Simulation summary

Task: estimate the rev-vdW-DF2 result for the reaction Ru(acac)2(CO)2* + H* → Ru(acac)(CO)2* + Hacac* on Ru(0001) precovered with 7.5 H per nm² (1.59 nm² cell, Hacac: acetylacetone (enol), acac: acetylacetonate) (remark: this method missed its lab check on clean surfaces' barriers; only an estimate, as no saddle converged).
Answer: transition-state energy relative to the separately adsorbed reactants 1.54 eV

Task: estimate the r²SCAN+rVV10//rev-vdW-DF2 result for the reaction CHCHO* + O* → CHCO* + OH* on Rh(100) (remark: the same calculation in rev-vdW-DF2 missed its lab check).
Answer: transition-state energy relative to the separately adsorbed reactants 1.74 eV

Q: What does RPBE//rev-vdW-DF2 give for the Langmuir–Hinshelwood step Al(N(CH3)2)* + H* -> Al* + HN(CH3)2* over Al-terminated Ni2Al3(10-11) (remark: the saddle is only one stage's, and another may be higher; DFT didn't follow the whole path)?
A: The transition-state energy relative to the separately adsorbed reactants is 1.25 eV.

Q: What does optB88-vdW//rev-vdW-DF2 give for the reaction Mo(N(CH3)2)4* + H* → Mo(N(CH3)2)3* + HN(CH3)2* on Mo(321) precovered with 10.8 H per nm² (1.67 nm² cell) (remark: the same calculation in rev-vdW-DF2 missed its lab check on clean surfaces' barriers; only an estimate, as no saddle converged)?
A: The transition-state energy relative to the separately adsorbed reactants is 1.09 eV.

Q: What does RPBE//rev-vdW-DF2 give for the reaction RuCl4* + Al* -> RuCl3* + AlCl* on aluminum-terminated RuAl(100) precovered with 14.9 Al/nm² (1.07 nm² cell) (remark: an adsorbed state may be short-lived; the layer is metastable; the barrier may be too low, as DFT didn't follow the whole path; only an estimate, as no saddle converged; further bonds break past the saddle)?
A: The transition-state energy relative to the separately adsorbed reactants is 0.68 eV.

Task: estimate the rev-vdW-DF2 result for the reaction Al(CH3)2* + ZrCl4* → Al(CH3)2Cl* + ZrCl3* on Al-terminated D023-ZrAl3(110) (remark: this method missed its lab check).
Answer: transition-state energy relative to the separately adsorbed reactants 0.84 eV

Q: What does RPBE//rev-vdW-DF2 give for the surface step TiBr4* + SiI3* → TiBr3* + SiBrI3* at the (131) surface of C54-phase TiSi2 with mixed Si/Ti termination (axes a < b < c) (remark: a reactant or product has no intact minimum; further bonds break past the saddle)?
A: The transition-state energy relative to the separately adsorbed reactants is 1.26 eV.

Q: What does optB88-vdW//rev-vdW-DF2 give for cyclo[C(CHO)CHCHCHCH](ads) + O(ads) → cyclo[C(CO)CHCHCHCH](ads) + OH(ads) on Ir(100) (remark: the same calculation in rev-vdW-DF2 missed its lab check)?
A: The transition-state energy relative to the separately adsorbed reactants is 0.78 eV.